Relaxed structures from a DFT study of interstitial F at the P core of the 30° Shockley partial in InP (F-43m)

They can include metastable forms and reference structures, such as a clean host or a free molecule. Learned potentials proposed many of the starting structures, and made any amorphous part.

The defect in the dipole's cell (FIn288P288, charge -3), relaxed in r2SCAN:
577
Lattice="22.3452 -20.4671 0.9988 21.172 20.4671 -0.9253 0 0 16.707" pbc="T T T"
P 13.005 9.787 -0.406
In 27.553 7.224 -0.256
P 27.519 9.776 -0.254
In 15.432 10.627 -0.277
In 29.915 10.653 -0.336
P 17.896 6.381 -0.233
P 25.148 6.374 -0.198
In 20.311 7.224 -0.195
P 20.288 9.781 -0.206
In 22.702 10.633 -0.199
P 15.464 13.191 -0.248
P 22.705 13.187 -0.153
In 17.889 14.04 -0.168
In 25.116 14.048 -0.184
P 17.955 16.598 -0.072
P 25.137 16.597 -0.088
In 20.381 17.468 -0.045
In 13.525 -2.995 0.241
In 27.991 -2.984 0.229
P 30.528 -7.227 0.393
P 32.973 -3.74 0.367
In 11.181 -6.556 0.463
In 32.948 -6.322 0.483
P 11.223 -4.055 0.483
P 8.741 -7.281 0.634
In 6.364 -2.982 0.792
In 35.415 -2.926 0.85
P 6.419 -0.444 1.084
P 42.923 -0.44 1.11
In 4.087 0.443 1.058
In 40.543 0.428 1.172
P 35.616 -0.393 1.282
P 4.411 2.992 1.284
In 6.885 3.774 1.399
In 35.926 3.889 1.522
P 6.929 6.354 1.466
P 35.97 6.439 1.559
In 9.361 7.193 1.631
P 11.891 2.899 1.727
P 33.52 3.128 1.69
In 31.147 7.286 1.703
P 31.135 9.825 1.732
In 11.792 10.666 1.663
P 9.978 -0.677 1.758
In 14.292 3.806 1.836
P 14.244 6.374 1.759
P 28.763 6.383 1.827
In 16.664 7.22 1.845
P 16.653 9.782 1.821
In 26.319 10.635 1.842
P 19.195 2.976 1.941
In 28.825 3.825 1.887
P 21.532 6.377 1.898
In 23.941 7.227 1.891
P 23.91 9.78 1.885
In 19.073 10.629 1.881
P 19.089 13.188 1.923
P 26.314 13.183 1.887
In 21.506 14.044 1.944
P 31.259 -0.454 1.975
In 12.283 0.358 2.042
P 26.427 2.967 1.953
In 21.6 3.822 1.959
P 21.55 16.599 2.04
In 23.966 17.471 2.019
P 16.973 -0.434 2.087
P 24.173 -0.445 2.099
In 19.354 0.423 2.083
In 26.57 0.413 2.065
P 21.925 -3.839 2.247
P 19.523 -17.479 2.306
In 21.937 -16.62 2.268
P 22.005 -14.059 2.345
P 19.581 -7.237 2.344
In 21.992 -6.394 2.332
P 14.725 -3.859 2.33
In 17.103 -2.983 2.255
In 24.337 -2.997 2.261
In 33.504 0.661 2.33
In 17.202 -13.19 2.399
In 24.428 -13.217 2.362
P 24.445 -10.654 2.38
P 17.2 -10.637 2.42
In 19.609 -9.792 2.373
In 26.871 -9.82 2.439
P 26.855 -7.256 2.389
In 14.759 -6.406 2.407
P 29.228 -3.841 2.353
In 31.648 -2.953 2.392
In 12.39 -9.853 2.541
In 29.276 -6.4 2.462
In 9.996 -3.139 2.52
P 31.725 -10.689 2.567
P 12.386 -7.325 2.553
P 34.16 -7.22 2.599
In 7.547 -6.417 2.74
In 36.595 -6.401 2.828
P 7.566 -3.882 2.827
P 36.653 -3.84 2.922
In 39.102 -3.009 3.025
P 2.896 -0.44 3.116
In 7.889 0.305 3.13
P 39.358 -0.459 3.25
In 0.537 0.437 3.173
In 36.972 0.374 3.358
P 8.158 2.877 3.467
P 37.094 2.96 3.576
P 10.588 6.297 3.729
In 34.776 7.276 3.669
In 10.61 3.694 3.779
In 32.38 3.989 3.807
P 32.346 6.515 3.798
In 12.997 7.204 3.831
P 13.006 9.785 3.769
In 29.927 10.662 3.834
P 17.898 6.381 3.944
In 27.558 7.239 3.918
P 27.526 9.789 3.922
In 15.429 10.633 3.9
P 15.454 13.199 3.929
P 15.549 2.974 3.955
P 30.035 2.967 3.963
In 17.958 3.822 4.013
In 25.216 3.822 4.034
P 25.154 6.378 3.977
In 20.312 7.224 3.982
P 20.291 9.781 3.969
In 22.705 10.635 3.977
P 22.713 13.188 4.02
In 17.881 14.041 4.015
In 25.126 14.053 3.988
In 30.118 0.388 4.103
P 22.816 2.969 4.058
P 17.938 16.599 4.121
P 25.167 16.599 4.073
In 20.363 17.467 4.142
P 13.381 -0.451 4.207
P 27.729 -0.453 4.192
P 20.568 -0.434 4.185
In 15.748 0.419 4.158
In 22.961 0.415 4.176
In 20.708 -2.986 4.329
P 23.124 -17.473 4.355
In 18.316 -16.626 4.405
In 25.562 -16.625 4.378
In 20.8 -13.21 4.44
P 23.206 -7.246 4.431
In 18.369 -6.387 4.434
P 25.561 -3.851 4.372
P 18.311 -3.835 4.354
In 13.502 -3.001 4.403
In 27.978 -2.997 4.415
P 18.388 -14.063 4.477
P 25.632 -14.061 4.454
P 28.096 -10.675 4.537
P 20.812 -10.648 4.462
In 15.997 -9.788 4.519
In 23.229 -9.806 4.464
P 15.969 -7.24 4.499
In 25.626 -6.409 4.465
P 32.985 -3.732 4.541
In 28.074 -13.252 4.551
P 13.6 -10.652 4.626
In 30.519 -9.809 4.638
P 30.53 -7.23 4.569
In 11.164 -6.447 4.625
P 11.149 -3.921 4.626
In 32.949 -6.319 4.659
P 8.749 -7.268 4.806
In 6.402 -2.959 4.946
In 35.452 -2.972 5.023
In 33.588 0.654 5.129
P 6.551 -0.432 5.188
In 4.19 0.407 5.173
P 42.864 -0.441 5.323
In 40.483 0.426 5.388
P 4.437 2.969 5.447
P 35.83 -0.473 5.49
In 6.923 3.714 5.565
P 6.944 6.314 5.632
In 35.951 3.899 5.682
P 35.978 6.446 5.745
In 9.369 7.174 5.796
In 11.791 10.662 5.838
P 9.773 -0.581 5.851
P 11.888 2.906 5.92
P 33.563 3.104 5.864
P 14.245 6.372 5.937
In 31.142 7.307 5.904
P 31.132 9.844 5.917
In 14.285 3.8 6.019
In 28.815 3.835 6.029
P 28.76 6.393 6.001
In 16.662 7.221 6.02
P 16.655 9.784 5.995
In 26.321 10.639 6.02
P 19.193 2.978 6.119
P 26.419 2.97 6.127
In 21.599 3.821 6.138
P 21.533 6.378 6.076
In 23.943 7.227 6.066
P 23.912 9.781 6.061
In 19.076 10.629 6.056
P 19.097 13.187 6.096
P 26.317 13.186 6.062
In 21.515 14.047 6.116
P 31.465 -0.384 6.178
P 21.57 16.601 6.207
In 23.99 17.477 6.179
P 16.965 -0.427 6.265
P 24.144 -0.447 6.289
In 12.055 0.338 6.271
In 19.351 0.425 6.259
In 26.532 0.416 6.264
In 21.926 -16.62 6.45
P 21.919 -3.838 6.434
In 17.085 -2.979 6.431
In 24.33 -2.998 6.444
P 19.508 -17.48 6.485
P 22.003 -14.059 6.524
In 24.427 -13.214 6.542
P 19.577 -7.233 6.53
In 21.988 -6.393 6.514
P 14.7 -3.84 6.509
P 29.255 -3.819 6.526
In 17.208 -13.182 6.578
P 17.201 -10.629 6.606
P 24.448 -10.65 6.555
In 19.609 -9.788 6.555
In 26.877 -9.818 6.613
P 26.867 -7.25 6.563
In 14.75 -6.386 6.586
In 29.288 -6.384 6.636
In 31.677 -2.909 6.568
P 31.728 -10.704 6.739
In 12.378 -9.808 6.716
P 12.363 -7.271 6.713
In 9.931 -2.947 6.699
P 34.158 -7.224 6.775
In 7.547 -6.4 6.91
In 36.592 -6.407 7.018
P 7.556 -3.876 7.002
P 36.641 -3.847 7.13
In 39.082 -2.995 7.216
P 2.962 -0.435 7.251
In 0.595 0.432 7.325
In 7.987 0.269 7.438
P 39.296 -0.443 7.477
In 36.91 0.454 7.612
P 8.157 2.878 7.672
P 37.096 3.009 7.766
In 34.763 7.291 7.846
P 10.591 6.31 7.91
P 13.01 9.79 7.946
In 10.595 3.71 7.962
In 32.365 3.908 7.955
P 32.355 6.46 7.964
In 13 7.21 8.007
In 29.919 10.68 8.013
P 15.546 2.979 8.136
P 29.999 3.002 8.128
P 17.898 6.385 8.12
In 27.556 7.234 8.098
P 20.292 9.784 8.146
P 27.525 9.787 8.1
In 15.436 10.63 8.078
P 15.467 13.194 8.106
In 30.173 0.454 8.207
P 22.816 2.969 8.238
In 17.952 3.825 8.191
In 25.219 3.823 8.214
P 25.151 6.378 8.157
In 20.313 7.226 8.158
In 22.706 10.637 8.153
P 22.715 13.191 8.196
In 17.893 14.042 8.187
In 25.127 14.06 8.16
P 25.164 16.604 8.249
P 27.78 -0.436 8.336
In 15.725 0.423 8.329
P 17.963 16.599 8.285
In 20.392 17.467 8.313
P 13.359 -0.432 8.368
P 20.538 -0.432 8.377
In 22.936 0.414 8.367
P 23.14 -17.475 8.522
In 25.583 -16.637 8.537
P 18.286 -3.826 8.539
P 25.574 -3.844 8.544
In 20.689 -2.984 8.51
In 18.33 -16.617 8.59
P 25.641 -14.069 8.623
In 20.806 -13.207 8.619
P 20.82 -10.646 8.638
In 23.235 -9.802 8.64
P 23.215 -7.243 8.606
In 18.354 -6.38 8.615
In 25.634 -6.403 8.636
In 13.468 -2.974 8.585
In 27.992 -2.982 8.583
P 18.395 -14.056 8.655
In 28.085 -13.264 8.708
P 28.099 -10.683 8.705
In 15.984 -9.778 8.698
P 15.949 -7.226 8.683
P 30.528 -7.234 8.742
P 32.972 -3.743 8.72
P 13.578 -10.624 8.807
In 30.52 -9.813 8.806
In 11.147 -6.4 8.796
In 32.947 -6.326 8.835
P 11.107 -3.876 8.776
P 8.744 -7.255 8.98
In 6.388 -2.922 9.099
In 35.414 -2.929 9.206
In 4.238 0.393 9.332
P 6.591 -0.425 9.454
P 42.935 -0.443 9.489
In 40.554 0.425 9.54
P 35.613 -0.396 9.641
P 4.437 2.967 9.621
In 6.91 3.737 9.727
P 6.941 6.334 9.809
In 35.927 3.889 9.876
P 35.973 6.439 9.913
P 9.779 -0.557 10.028
P 33.521 3.128 10.044
In 9.366 7.193 9.967
In 11.795 10.669 10.015
P 11.879 2.906 10.102
P 14.247 6.377 10.114
In 31.15 7.306 10.056
P 31.132 9.849 10.085
In 14.272 3.804 10.197
In 28.827 3.834 10.24
P 28.768 6.393 10.181
In 16.664 7.222 10.198
In 23.938 7.227 10.245
P 16.659 9.786 10.175
P 23.91 9.781 10.239
In 19.078 10.634 10.233
In 26.319 10.641 10.195
P 26.314 13.188 10.238
P 31.26 -0.455 10.327
P 19.181 2.976 10.297
P 26.43 2.971 10.306
In 21.59 3.819 10.315
P 21.528 6.376 10.253
P 19.101 13.194 10.276
In 21.52 14.053 10.293
In 19.302 0.421 10.45
In 26.572 0.416 10.418
P 21.582 16.608 10.393
In 24.005 17.484 10.359
P 16.9 -0.417 10.47
P 24.175 -0.444 10.452
In 12.067 0.33 10.455
In 21.945 -16.624 10.62
P 21.926 -3.839 10.601
In 17.054 -2.968 10.616
In 24.337 -2.996 10.614
P 19.529 -17.481 10.66
P 22.011 -14.063 10.698
In 24.434 -13.22 10.711
P 24.449 -10.656 10.73
In 19.612 -9.791 10.726
P 26.859 -7.258 10.737
P 19.582 -7.236 10.697
In 21.993 -6.394 10.685
P 14.658 -3.815 10.703
P 29.23 -3.842 10.704
In 31.649 -2.953 10.744
In 33.503 0.662 10.689
In 17.204 -13.187 10.752
P 17.203 -10.635 10.772
In 26.875 -9.823 10.779
In 14.728 -6.363 10.771
In 29.278 -6.402 10.811
P 31.729 -10.688 10.914
In 12.361 -9.754 10.9
P 12.323 -7.202 10.916
In 9.912 -2.921 10.867
P 34.163 -7.218 10.952
In 7.543 -6.403 11.083
In 36.598 -6.399 11.182
P 7.551 -3.878 11.154
P 36.657 -3.839 11.276
In 39.108 -3.01 11.38
P 3.009 -0.425 11.442
In 0.623 0.428 11.52
P 39.36 -0.46 11.609
In 36.974 0.372 11.713
In 8.316 0.417 11.789
P 8.158 2.984 11.86
P 37.099 2.957 11.927
In 34.772 7.292 12.008
In 10.602 3.761 12.13
P 10.598 6.349 12.083
P 32.346 6.522 12.147
P 13.015 9.8 12.124
In 32.38 3.994 12.158
In 13.011 7.223 12.183
In 29.93 10.678 12.19
P 15.528 2.975 12.317
P 30.037 2.97 12.314
P 17.892 6.377 12.3
P 25.155 6.38 12.33
In 20.307 7.223 12.336
In 27.559 7.246 12.271
P 20.291 9.782 12.323
P 27.529 9.797 12.275
In 15.438 10.642 12.253
In 22.706 10.639 12.33
P 15.462 13.207 12.282
In 25.133 14.062 12.339
P 22.815 2.969 12.409
In 17.942 3.816 12.371
In 25.215 3.824 12.386
P 22.719 13.195 12.374
In 17.89 14.047 12.366
P 25.185 16.615 12.434
P 27.732 -0.454 12.541
P 20.562 -0.435 12.526
In 15.637 0.418 12.549
In 22.956 0.414 12.523
In 30.12 0.39 12.454
P 17.953 16.604 12.473
In 20.381 17.47 12.489
P 13.233 -0.414 12.638
P 23.145 -17.476 12.703
In 25.583 -16.633 12.702
P 25.565 -3.854 12.721
P 18.3 -3.834 12.693
In 20.699 -2.987 12.676
In 18.321 -16.629 12.756
P 18.393 -14.066 12.827
P 25.641 -14.066 12.801
In 20.805 -13.213 12.79
P 20.817 -10.652 12.812
In 23.234 -9.808 12.814
P 15.962 -7.235 12.837
P 23.211 -7.248 12.781
In 18.364 -6.385 12.78
In 25.63 -6.412 12.814
In 27.981 -2.997 12.766
In 13.443 -2.95 12.797
In 28.077 -13.236 12.873
P 28.097 -10.662 12.881
P 13.592 -10.632 12.949
In 15.996 -9.782 12.864
P 30.532 -7.226 12.92
P 32.986 -3.73 12.894
In 30.523 -9.805 12.984
In 11.108 -6.308 13.014
In 32.951 -6.316 13.011
P 11.03 -3.738 13.043
P 8.736 -7.248 13.162
In 6.438 -2.997 13.284
In 35.453 -2.971 13.375
F 9.949 0.291 13.393
P 6.657 -0.447 13.535
In 4.266 0.436 13.521
In 33.584 0.657 13.486
P 42.899 -0.437 13.657
In 40.509 0.427 13.733
P 35.826 -0.471 13.842
P 4.45 2.994 13.799
In 6.902 3.827 13.912
In 35.952 3.898 14.027
P 6.934 6.395 13.986
P 35.979 6.445 14.079
In 9.373 7.205 14.15
P 33.563 3.107 14.215
In 11.796 10.673 14.192
P 11.847 2.953 14.282
P 14.237 6.364 14.295
In 31.142 7.305 14.256
P 16.654 9.781 14.349
P 31.13 9.843 14.268
In 14.274 3.788 14.389
In 28.815 3.834 14.381
P 21.53 6.375 14.428
P 28.76 6.392 14.353
In 16.657 7.216 14.376
In 23.94 7.224 14.419
P 23.907 9.778 14.415
In 19.075 10.629 14.409
In 26.316 10.632 14.374
P 19.099 13.188 14.45
P 26.302 13.179 14.422
P 31.462 -0.383 14.532
P 19.192 2.975 14.47
P 26.42 2.969 14.478
In 21.598 3.819 14.49
In 21.517 14.051 14.469
In 23.997 17.486 14.535
P 16.965 -0.435 14.594
P 24.148 -0.45 14.632
In 19.349 0.421 14.599
In 26.535 0.414 14.613
P 21.577 16.607 14.562
In 11.789 0.407 14.653
P 19.518 -17.479 14.835
In 21.937 -16.623 14.795
P 14.699 -3.854 14.844
P 21.922 -3.842 14.776
In 17.082 -2.985 14.773
In 24.333 -3.001 14.792
P 22.008 -14.061 14.875
In 17.21 -13.186 14.923
In 24.432 -13.215 14.887
P 24.451 -10.651 14.907
P 17.204 -10.634 14.945
In 19.612 -9.791 14.901
P 19.581 -7.237 14.871
P 26.867 -7.248 14.916
In 14.751 -6.398 14.932
In 21.991 -6.396 14.861
P 29.256 -3.819 14.879
In 31.678 -2.908 14.921
In 12.376 -9.813 15.043
In 26.877 -9.815 14.962
P 12.358 -7.274 15.026
In 29.289 -6.384 14.988
P 31.73 -10.679 15.096
P 34.161 -7.215 15.129
In 7.535 -6.433 15.275
In 9.911 -3.058 15.288
In 36.596 -6.402 15.37
P 7.517 -3.9 15.387
P 36.644 -3.844 15.481
In 39.085 -2.993 15.563
P 3.003 -0.421 15.592
In 0.614 0.431 15.665
In 7.644 0.395 15.742
P 39.3 -0.439 15.813
In 36.913 0.457 15.958
P 8.087 2.937 16.013
P 37.096 3.013 16.114
P 9.887 -0.636 16.237
In 34.768 7.27 16.184
In 10.559 3.725 16.321
In 32.363 3.904 16.307
P 10.572 6.32 16.272
P 32.354 6.454 16.314
In 12.992 7.205 16.361
P 15.556 2.962 16.49
P 29.997 2.999 16.48
In 17.959 3.821 16.543
P 13.413 -0.466 16.633
In 30.17 0.451 16.561
P 22.818 2.966 16.588
In 25.22 3.82 16.566
P 20.556 -0.436 16.71
P 27.777 -0.438 16.689
In 15.765 0.402 16.676
In 22.949 0.412 16.711
P 23.138 -17.475 16.877
In 18.331 -16.616 16.939
In 25.573 -16.627 16.887
P 18.302 -3.837 16.871
P 25.573 -3.845 16.897
In 20.701 -2.989 16.853
P 18.393 -14.055 17.006
P 25.637 -14.062 16.978
In 20.806 -13.206 16.968
P 20.818 -10.646 16.989
In 15.99 -9.797 17.042
In 23.235 -9.803 16.992
P 15.964 -7.247 17.017
P 23.213 -7.243 16.958
In 18.365 -6.39 16.958
In 25.633 -6.405 16.991
In 28.072 -13.234 17.072
P 13.586 -10.65 17.126
P 28.094 -10.662 17.067
In 30.519 -9.805 17.166
